{"compound": "a free-standing (-111) film of 6 cation layers cut from monoclinic (P21/c) ZrO2", "system": "with 2 H2O taken up on each face, doped with 2 N for O and 1 O vacancy per 44 Å² cell, dopants in the second cation layer", "method": "r2SCAN+rVV10", "remark": "not checked against measurements", "mean cation coordination number of N": 4, "average length of the bonds formed by nitrogen [Å]": 2.140, "mean Bader charge qB of nitrogen [e]": -1.69, "shortest distance from O vacancy to N [Å]": 2.26, "shortest N–N distance [Å]": 3.71, "mean change of the bond vectors well away from the dopants [Å]": 0.01}